DFT results

## AsGa2Al2N5 [R3m]
HSE06 results
average volume per atom: 11.7 Å^3/atom

## HfZrTiSe6 [P312]
r2SCAN+D3(BJ) results
remark: without LO-TO splitting
highest phonon wavenumber at q = 0 (without LO–TO splitting): 261 cm⁻¹

## Mg3Zn2S5 [I-4m2]
LDA results
remark: doubtful: it includes the strain energy of another functional's geometry
E_form: -1.25 eV/atom

## Sr2ZnO3 [Immm]
r²SCAN results
remark: doubtful: two programs disagree under PBEsol
mh* (harmonic average over directions): 1.026 m_0

## Pt2CuIn [Fm-3m]
PET-MAD-S 1.6 (machine-learned potential) results
remark: without LO-TO splitting
highest phonon wavenumber at q = 0 (without LO–TO splitting): 180 cm⁻¹

## Mg6TiO8 [Fm-3m], +0.75% [001] uniaxial strain
r²SCAN results
computed direct band gap: 4.179 eV

## Ga3AlP3As [R3m]
HISS+SOC results
computed energy band gap: 2.37 eV

## Ba2Lu2Ag2SeS5 [Cm]
HSE06 results
computed energy band gap: 1.95 eV

## Zr2GeC [R-3m]
r²SCAN results
average volume per atom: 16.5 Å^3/atom

## Lu2HfO5 [C2/c]
WC results
remark: doubtful: it includes the strain energy of another functional's geometry
E_form: -3.66 eV/atom

## ZrNi2Al [P63/mmc]
PBEsol results
softest optical mode frequency at q = 0 (negative if unstable): 122.6 cm⁻¹
phonon-limited in-plane resistivity ρab at 300 K: 20.64 μΩ-cm
c-axis electron-phonon resistivity at 300 K: 24.77 μΩ-cm
electron-phonon coupling constant λ: 0.444
mean free path of electrons at 300 K: 5.024 nm

## La2Cu2GeSi [P4mm]
vdW-DF2 results
remark: doubtful: it includes the strain energy of another functional's geometry
E_form: -0.45 eV/atom